Simulation summary

1. amorphous mixed oxide of indium, gallium and zinc in the atomic proportions 5:1:6, O atom (bonded to 2 In and 2 Zn; 3.41 Å from the defect) at an O vacancy (charge 0; the missing O was bonded to 2 In and 2 Zn; nearest metals In at 1.6 Å, In at 1.9 Å, Zn at 2.3 Å, Zn at 2.7 Å and Zn at 2.9 Å): r2SCAN meta-GGA (remark: not checked against measurements; a learned potential made the glass; with the core hole its sign may differ) initial-state O 1s binding-energy shift (relative to its element's mean in the defect-free film) -0.09 eV, initial-state O 1s binding-energy shift (relative to the same atom without the defect) -0.05 eV
2. N_O-H complex near the amorphous Al<sub>2</sub>O<sub>3</sub>/bixbyite In<sub>2</sub>O<sub>3</sub>(001) interface, 7.2 Å into the bixbyite In2O3 from interface 1: HSE06 hybrid DFT (remark: one site in one model; the defect moves or rebonds away from this site; an unsure charge correction; the passivant doesn't stay bonded at the defect; a nearby site is lower; a lower state of another sort isn't counted; includes a wider rearrangement of the stack; its depth differs with its charge; not checked against measurements) binding energy (positive if bound) relative to interstitial H 7.3 Å into the bixbyite In2O3 (Fermi level at the VBM of bixbyite In2O3) -0.04 eV
3. amorphous gallium zinc oxide with an atomic Ga:Zn ratio of 1:1, Ga atom (bonded to 4 O; 3.39 Å from the defect) at an O vacancy holding two H (charge +2; as one H on metal and a hydroxyl; the missing O was bonded to 2 Ga and 1 Zn; nearest metals Ga at 1.8 Å, Zn at 2.2 Å, Ga at 2.9 Å, Zn at 3.1 Å and Ga at 3.2 Å): r2SCAN meta-GGA (remark: not checked against measurements; a learned potential made the glass; without the cell's charged background, about 0.2 eV higher per unit of positive charge; with the core hole its sign may differ) initial-state Ga 1s binding-energy shift (relative to its element's mean in the defect-free film) 0.21 eV, initial-state Ga 1s binding-energy shift (relative to the same atom without the defect) -0.01 eV
4. ruthenium metal (Ru) (P6<sub>3</sub>/mmc), adsorbed atomic P on the (0001) surface, unreconstructed, with the B step (close-packed, with a triangular microfacet), on the vicinal (01-19) surface with terraces 10.5 Å wide on average, between A and B steps in turn, one P per 8.1 Å of step: r2SCAN+rVV10 on rescaled PBEsol geometries (remark: this method missed its lab check) binding energy to the step (from its best terrace site to its best step site, positive if it gathers at steps) 0.37 eV, change in the step energy per length (on moving the P from the terrace to the step) -46 meV/Å, log10 of the ratio of its best step site's occupancy to its best terrace site's (dilute Boltzmann estimate at 25 °C) 6.2, log10 of the ratio of its best step site's occupancy to its best terrace site's (dilute Boltzmann estimate at 200 °C) 3.9, log10 of the ratio of its best step site's occupancy to its best terrace site's (dilute Boltzmann estimate at 400 °C) 2.8
5. cobalt disilicide (CoSi<sub>2</sub>) (Fm-3m), randomly placed Co atoms on Si sites, 5.8 per 100 lattice sites, or 9% of the Si sites, begun with parallel moments: r2SCAN on PBEsol geometries (remark: this functional tends to overestimate metals' moments) density of states at the Fermi level 0.37 states/(eV atom)
6. F-substituted cubic SrTiO<sub>3</sub> (Pm-3m) ([F] = 2.1×10²¹ cm⁻³, 4.17% of O sites), periodic array of neutral dopants, at the undoped r2SCAN lattice, no spin-orbit coupling: HSE06 on r2SCAN geometries (remark: not checked against measurements; forms that distort the whole host were lower) shift on doping of the lowest level into which the valence band edge splits (majority spin) -0.497 eV, spectral weight of the lowest level into which the valence band edge splits (majority spin) 11 %, shift on doping of the second-lowest level into which the valence band edge splits (majority spin) -0.368 eV, spectral weight of the second-lowest level into which the valence band edge splits (majority spin) 11 %, shift on doping of the third-lowest level into which the valence band edge splits (majority spin) -0.071 eV, spectral weight of the third-lowest level into which the valence band edge splits (majority spin) 40 %
7. uncovered (-111) face of HfO<sub>2</sub> in the monoclinic phase, recoil ejection of Hf from the surface, kick 25° from the outward normal at a random open azimuth to the Hf atom, which has 6 Hf-O bonds to the surface and lies 0.91 Å below the highest atom, 1.31 nm² cell at 0 K: r2SCAN+rVV10 on r2SCAN geometries (remark: not checked against measurements) frozen-atom removal energy (to take neutral Hf far away with every atom frozen) 24.94 eV
8. TiSi<sub>2</sub>O<sub>6</sub> glass, one Ne atom, at one cell's bottleneck, in a ring of 2 Ti, 4 Si and 6 O atoms, centred 1.91 Å from the nearest atom of the undisturbed glass, closest contact Ne to O 2.45 Å: r2SCAN+rVV10 (remark: a learned potential made the glass) length of the hop over the barrier 3.7 Å, largest net move of an atom of the glass in the hop over the barrier 0.2 Å, barrier of that single hop from its shallower side (at coarser settings) 0.30 eV, barrier of that single hop from its deeper side (at coarser settings) 0.32 eV
9. bare (0001) β-Si<sub>3</sub>N<sub>4</sub>, surface N atom (bonded to 2 Si, and to Si of the adsorbate; 0.3 Å below the adsorbate-free surface's top heavy atom) beside intact adsorbed SiHCl3, coverage 0.67 per nm²: PBEsol ΔSCF on r2SCAN+rVV10 geometries (remark: its lab check passed, but had no case like this; the surface is metastable, as it has a lower form; at best metastable, as a reacted form is lower) core-level N 1s binding energy (from the vacuum level of the adsorbate-free surface, calibrated to one measured line) 403.99 eV, core-level N 1s binding-energy shift (relative to the substrate's own line) 1.18 eV
10. Ti-N bond cleavage of TiF<sub>3</sub>-NHTi(OH)<sub>3</sub> by aqueous HO<sub>2</sub>⁻ with retention of its O-O bond, as a cluster model of the oxidised surface of a nitride of Ti, 3 further explicit waters, etchant at 1 mol/L, a path on which the metal first binds the new group: LC-ωPBE-D3(BJ)/SMD//B3LYP-D4 (remark: this method missed its lab check; includes the metal's uptake of water; the metal may hold too few waters; forms with a further bridge, which can be much lower, were left out) Gibbs energy of the third intermediate relative to the separated reactants (with the bond whole and a new group other than water on the metal, 25 °C) -162.5 kJ/mol, Gibbs energy of the fourth transition state relative to the separated reactants (Ti-N breaks, 25 °C) -133.6 kJ/mol, Gibbs energy of the product complex relative to the separated reactants (25 °C) -216.9 kJ/mol
11. wurtzite Zn<sub>0.67</sub>Mg<sub>0.33</sub>O with Na on 8.33% of the cation sites and compensating vacancies on 4.17% of the O sites, stress-free, one quasi-random Zn28Mg16Na4O46 cell, lowest unconstrained path found for polarization reversal in 48 formula units: HSE06 on r2SCAN+rVV10 geometries calculated band gap (at the transition state) 2.73 eV
12. gaseous BH(OMe), name: hydrido(methoxo)boron: binary-encounter-Bethe (BEB) theory on G0W0 levels//ωB97X-D3(BJ) (remark: not checked against measurements) total electron-impact ionization cross section at 10 eV 0.224 Å², total electron-impact ionization cross section at 12 eV 0.447 Å², total electron-impact ionization cross section at 15 eV 0.982 Å², total electron-impact ionization cross section at 20 eV 2.38 Å², total electron-impact ionization cross section at 30 eV 4.60 Å², total electron-impact ionization cross section at 50 eV 6.50 Å²